HfZr2S3 (space group R32)
functional: MACE-MPA-0 (machine-learned potential)
atomic volume: 17 Å^3/atom